Computed values

crystal & symmetry & theory & electronic DOS at the Fermi energy [per eV per atom] \\
\hline
skutterudite PrOs₄As₁₂ & - & r2SCAN & 0.50 \\
ThNi2 & P6/mmm & r2SCAN & 1.08 \\
CePd₂In₄ & Pnma, No. 62 & r2SCAN & 0.38 \\
Tl₂PuSnS₄ & P2/m, No. 10 & r2SCAN+rVV10 & 0.23 \\
Ba₂SrPd₂ & Immm, No. 71 & r2SCAN & 0.51 \\
TiTaMnRu & F4̄3m, No. 216 & r2SCAN & 0.25 \\
V₂PdPt₅ & Pbam, No. 55 & r2SCAN & 0.91 \\
HfTi₂Ga₄ & I4/mmm, No. 139 & r2SCAN & 0.61 \\
TiCrB₄ & Immm, No. 71 & r2SCAN & 0.19 \\
Ta₃MoFe₂ & P4/mmm, No. 123 & r2SCAN & 0.66 \\
SrLaSn6 & R-3m & r2SCAN & 0.52 \\
Ba₃Ir₄Zn₄ & I4̄3m, No. 217 & r2SCAN & 0.045 \\
Ti₄CuAg & P4/mmm, No. 123 & r2SCAN & 0.57 \\
Sc₂Ni₃Al & P6₃/mmc, No. 194 & r2SCAN & 0.65 \\
ZrIr₂Zn & P4/mmm, No. 123 & r2SCAN & 0.21 \\
Sr2Pd4Ge3P & P-4m2 & r2SCAN & 0.41 \\